r2SCAN meta-GGA run on orthorhombic Fe2NiPd (space group Cmmm) finished: total magnetic moment per atom = 1.76 Bohr magnetons per atom
r²SCAN+rVV10 run on orthorhombic BFe (space group Cmcm), (001) in-plane biaxial strain of +1.2% finished: total magnetic moment per atom = 0.98 Bohr magnetons per atom; vs measured: unstrained BFe (BFe type, Pnma): saturation moment per atom = 0.56 μB (bulk magnetic measurements)